Crystal	Space group	Case	Method	Remark	Result
Co	P63/mmc	free-standing 1.39 nm thick (0001) film, 7 atomic layers, 300 K, current along [1-100]	RPBE on rescaled PBEsol geometries	not checked against measurements	ballistic conductance divided by width (G_b/W) 20.1 G₀/nm; ballistic conductance normalised to cross-sectional area 1.10 ×10¹⁵ S/m²; ballistic G/A as a fraction of the bulk value 1.06; fraction of bulk conductivity at the same constant scattering time 1.09; majority-spin fraction of the ballistic conductance 43 %
CoSi2	Fm-3m	freestanding 3.07 nm (111) film, 30 atomic planes, both sides ending in Si 0.77 Å above the adjacent Co plane as cut, ordered F overlayer adsorbed on the upper side at 8.2 atoms nm⁻², current in the [10-1] direction at 300 K	PBEsol on rescaled r2SCAN geometries	not checked against measurements	ballistic conductance divided by width (G_b/W) 27.7 G₀/nm; ballistic conductance normalised to cross-sectional area 0.700 ×10¹⁵ S/m²; ballistic G/A as a fraction of the bulk value 0.871; fraction of bulk conductivity at the same constant scattering time 0.704; ballistic conductance normalized to the clean-film value in the same crystallographic direction 0.926
Cu	Fm-3m	freestanding 0.41 nm (111) film, 2 monolayers, 300 K, transport along [1-21]	r2SCAN	not checked against measurements	ballistic conductance divided by width (G_b/W) 6.48 G₀/nm; ballistic conductance normalised to cross-sectional area 1.22 ×10¹⁵ S/m²; ballistic G/A as a fraction of the bulk value 1.08; fraction of bulk conductivity at the same constant scattering time 1.08
MoSi2	I4/mmm	freestanding 0.68 nm (110) film, slab of 3 atomic layers, ordered F adlayer (5.6 atoms/nm²) on the top surface, 300 K, transport along [1-10]	PBEsol on rescaled r2SCAN geometries	not checked against measurements	ballistic conductance divided by width (G_b/W) 4.41 G₀/nm; ballistic conductance normalised to cross-sectional area 0.504 ×10¹⁵ S/m²; ballistic G/A as a fraction of the bulk value 4.15; fraction of bulk conductivity at the same constant scattering time 2.75; ballistic conductance normalized to the clean-film value in the same crystallographic direction 0.775
PtSi	Pnma	freestanding 0.56 nm (100) film, atomic layers: 8, termination: Si on Pt (both faces), unrelaxed first interlayer spacing: 0.96 Å, temperature: 300 K, current direction: [010]	r2SCAN	not checked against measurements	ballistic conductance divided by width (G_b/W) 5.64 G₀/nm; ballistic conductance normalised to cross-sectional area 0.779 ×10¹⁵ S/m²; ballistic G/A as a fraction of the bulk value 1.81; fraction of bulk conductivity at the same constant scattering time 1.38
Ta	Im-3m	freestanding 0.7 nm (110) film, 3 monolayers, 300 K, transport along [1-1-1]	r2SCAN	not checked against measurements	Sharvin conductance per unit width with E_F shifted by -0.2 eV 12.7 G₀/nm; Sharvin conductance per unit width with E_F shifted by -0.1 eV 12.4 G₀/nm; Sharvin conductance per unit width with E_F shifted by +0.1 eV 13.3 G₀/nm; Sharvin conductance per unit width with E_F shifted by +0.2 eV 13.4 G₀/nm
Al3Ti	I4/mmm	free-standing 0.64 nm thick (001) film, D022 structure, 3 atomic layers, both faces Al-terminated, 300 K, current along [110]	RPBE on rescaled r2SCAN geometries	not checked against measurements	Sharvin conductance per unit width with E_F shifted by -0.2 eV 3.09 G₀/nm; Sharvin conductance per unit width with E_F shifted by -0.1 eV 3.57 G₀/nm; Sharvin conductance per unit width with E_F shifted by +0.1 eV 6.15 G₀/nm; Sharvin conductance per unit width with E_F shifted by +0.2 eV 6.00 G₀/nm
WSi2	I4/mmm	freestanding 0.59 nm (101) film, atomic layers: 6, termination: Si on W (both faces), unrelaxed first interlayer spacing: 0.99 Å, temperature: 300 K, current direction: [1-1-1]	PBEsol + non-self-consistent spin-orbit coupling on rescaled r2SCAN geometries	not checked against measurements	Sharvin conductance per unit width with E_F shifted by -0.2 eV 4.83 G₀/nm; Sharvin conductance per unit width with E_F shifted by -0.1 eV 5.10 G₀/nm; Sharvin conductance per unit width with E_F shifted by +0.1 eV 4.77 G₀/nm; Sharvin conductance per unit width with E_F shifted by +0.2 eV 3.54 G₀/nm
Al	Fm-3m	freestanding 0.69 nm (111) film, slab of 3 atomic layers, ordered N adlayer (7.3 atoms/nm²) on the top surface, 300 K, transport along [10-1]	r2SCAN	not checked against measurements	Sharvin conductance per unit width with E_F shifted by -0.2 eV 7.40 G₀/nm; Sharvin conductance per unit width with E_F shifted by -0.1 eV 7.28 G₀/nm; Sharvin conductance per unit width with E_F shifted by +0.1 eV 6.46 G₀/nm; Sharvin conductance per unit width with E_F shifted by +0.2 eV 6.94 G₀/nm
Au	Fm-3m	freestanding 3.1 nm (111) film, 13 monolayers, 300 K, transport along [10-1]	PBEsol on rescaled r2SCAN geometries	not checked against measurements	ballistic conductance divided by width (G_b/W) 36.3 G₀/nm; ballistic conductance normalised to cross-sectional area 0.919 ×10¹⁵ S/m²; ballistic G/A as a fraction of the bulk value 1.00; fraction of bulk conductivity at the same constant scattering time 0.947
Ru	P63/mmc	freestanding 1.22 nm (11-20) film, 9 monolayers, 300 K, transport along [1-100]	PBEsol on rescaled r2SCAN geometries	not checked against measurements; functionals differ widely on its moments	ballistic conductance divided by width (G_b/W) 11.9 G₀/nm; ballistic conductance normalised to cross-sectional area 0.761 ×10¹⁵ S/m²; ballistic G/A as a fraction of the bulk value 0.537; fraction of bulk conductivity at the same constant scattering time 0.209
IrAl	Pm-3m	freestanding 1.06 nm (110) film, slab of 5 atomic layers, ordered F adlayer (7.9 atoms/nm²) on the top surface, 300 K, transport along [001]	RPBE on rescaled r2SCAN geometries	not checked against measurements	ballistic conductance divided by width (G_b/W) 9.27 G₀/nm; ballistic conductance normalised to cross-sectional area 0.670 ×10¹⁵ S/m²; ballistic G/A as a fraction of the bulk value 1.94; fraction of bulk conductivity at the same constant scattering time 1.75; ballistic conductance normalized to the clean-film value in the same crystallographic direction 0.863